Ga7BAs8 [Pm] by r2SCAN -> lattice parameter a 6.452 Å, b-axis lattice constant 7.844 Å, cell parameter along the c axis 6.772 Å, ρ 5.321 g/cm^3, mean NN distance 2.333 Å, β (conventional cell) 90.02 degrees
TlCu4Se3 [P4/mmm], -1% [001] uniaxial strain by PBEsol -> lattice parameter a 3.848 Å, cell parameter along the c axis 9.999 Å, ρ 7.798 g/cm^3, mean NN distance 2.536 Å, shortest Tl–neighbor distance in the first coordination shell 3.337 Å, maximum distance from Tl to its first-shell neighbors 3.337 Å; vs experiment: unstrained TlCu4Se3 (P4/mmm): a = 3.975, c = 9.834 Å
Ru4Ir [Cm], -1.5% [010] uniaxial strain by PBEsol -> lattice parameter a 9.761 Å, b-axis lattice constant 2.659 Å, cell parameter along the c axis 10.32 Å, ρ 14.83 g/cm^3, mean NN distance 2.627 Å, shortest Ir–neighbor distance in the first coordination shell 2.631 Å
GeSi3C [R3m], +1.2% biaxial strain parallel to (0001) by PBE -> lattice parameter a 3.651 Å, cell parameter along the c axis 44.97 Å, ρ 3.242 g/cm^3, mean NN distance 2.143 Å, shortest Si–neighbor distance in the first coordination shell 1.911 Å, maximum distance from Si to its first-shell neighbors 2.430 Å
Ca2H2ClBr [P4mm], -2% biaxial strain parallel to (001) by PBE+D3(BJ) -> lattice parameter a 3.730 Å, cell parameter along the c axis 7.538 Å, ρ 3.127 g/cm^3, mean NN distance 2.483 Å, shortest H–neighbor distance in the first coordination shell 2.257 Å, maximum distance from H to its first-shell neighbors 2.300 Å
In2Ga2SbBi3 [Pm], -2.4% biaxial strain parallel to (001) by PBEsol -> lattice parameter a 4.636 Å, b-axis lattice constant 4.674 Å, cell parameter along the c axis 9.823 Å, ρ 8.722 g/cm^3, mean NN distance 2.957 Å, shortest Ga–neighbor distance in the first coordination shell 2.889 Å
CrMnV2O8 [C2/m], -0.5% biaxial strain in the (001) plane by LDA -> lattice parameter a 8.022 Å, b-axis lattice constant 5.480 Å, cell parameter along the c axis 6.004 Å, ρ 4.240 g/cm^3, mean NN distance 1.735 Å, shortest Cr–neighbor distance in the first coordination shell 1.883 Å
V5P4Br4 [Cm], +1% biaxial strain parallel to (001) by PBE -> lattice parameter a 12.14 Å, b-axis lattice constant 6.820 Å, cell parameter along the c axis 8.458 Å, ρ 4.658 g/cm^3, mean NN distance 2.399 Å, shortest P–neighbor distance in the first coordination shell 2.265 Å
Fe3PtNi8 [Pmmm] by PBEsol -> lattice parameter a 3.544 Å, b-axis lattice constant 3.546 Å, cell parameter along the c axis 10.56 Å, ρ 10.41 g/cm^3, mean NN distance 2.469 Å
Re2Fe3C [P41212] by PBE -> lattice parameter a 6.510 Å, cell parameter along the c axis 6.510 Å
HfNbIr2O8 [C2/m], +2% uniaxial strain along [001] by PBE -> lattice parameter a 9.226 Å, b-axis lattice constant 6.386 Å, cell parameter along the c axis 4.780 Å, ρ 9.243 g/cm^3, mean NN distance 2.022 Å, shortest O–neighbor distance in the first coordination shell 2.000 Å
KScZr2O6 [Amm2], at 4 GPa by PBEsol -> lattice parameter a 8.150 Å, b-axis lattice constant 5.640 Å, cell parameter along the c axis 5.889 Å, ρ 4.448 g/cm^3, mean NN distance 2.076 Å, shortest K–neighbor distance in the first coordination shell 2.822 Å